First-principles data

Formula; Symmetry; Case; Functional; Result
AgGaSe2O8; C2/m; -3% biaxial strain parallel to (001), zero out-of-plane strain; r²SCAN+D3(BJ)-ATM; "energy relative to the unstrained cell 15.07 meV/atom; mean in-plane stress, positive in tension -6.567 GPa"
Ge7Si3; R3m; biaxially strained by +1.6% in the (11-20) plane; DFT (r2SCAN); lowest optical phonon at the zone centre (negative if imaginary) 54.96 cm⁻¹